Task: estimate the DFT-r2SCAN result for Au on Si's site at the 30° Shockley partial in cubic silicon [Fd-3m] (Burgers vector 1/6⟨112⟩, line along ⟨110⟩, glide plane (111), core structure: glide set, with its core atoms paired along the line, one defect per 15.4 Å of line) (remark: not checked against measurements).
Answer: transition level above the bulk valence band (0/-1, at the core) 0.27 eV, transition level above the bulk valence band (+1/0, in the bulk) 0.14 eV and transition level above the bulk valence band (0/-1, in the bulk) 0.50 eV

Task: estimate the HSE06 on r²SCAN geometries result for interstitial Zn at the Ga core of the 30° Shockley partial in cubic gallium arsenide [F-43m] (Burgers vector 1/6⟨112⟩, line along ⟨110⟩, glide plane (111), core structure: glide set, with its core atoms paired along the line, one defect per 16.0 Å of line) (remark: not checked against measurements; includes the potential of a charged line, which depends on the cell).
Answer: transition level above the bulk valence band (+2/0, at the core) 0.74 eV